Within r2SCAN+rVV10, the reaction P (adatom) + Si (top layer) → P (top layer) + Si (adatom) (incorporation of an adatom) on clean (001) surface of silicon with 2×1 periodicity (periodic surface cell, 2.36 nm²) is found to have an average bond length between the P adatom and the host atoms of 2.28 Å and a ⟨r⟩ of the P–host bonds with P embedded in the topmost layer of 2.30 Å.
A neutral P atom on Ge's site in clean strained Ge(001)-(2×1), ε∥ = −3.0% (periodic surface cell, 1.20 nm²) was studied in r2SCAN+rVV10, where its d_avg of the P–host bonds with P in atomic layer 6 equals 2.39 Å and its mean length of the P atom's bonds to the host (in the ninth atomic layer) equals 2.39 Å.
A neutral P atom on N's site in clean AlN(11-20) (1.07 nm² cell) was studied in r2SCAN+rVV10, where its mean length of the P atom's bonds to the host (in the top atomic layer) equals 2.33 Å, its mean length of the P atom's bonds to the host (in the second atomic layer) equals 2.23 Å, its mean length of the P atom's bonds to the host (in the third atomic layer) equals 2.21 Å, its mean length of the P atom's bonds to the host (in the fourth atomic layer) equals 2.19 Å and its mean length of the P atom's bonds to the host (in the fifth atomic layer) equals 2.19 Å.
Within r2SCAN+rVV10, the reaction P (adatom) + Sb (top layer) → P (top layer) + Sb (adatom) (incorporation of an adatom) on clean Sb-terminated Si(001)-(2×1) (periodic surface cell, 2.36 nm²) is found to have an average bond length between the P adatom and the host atoms of 2.52 Å.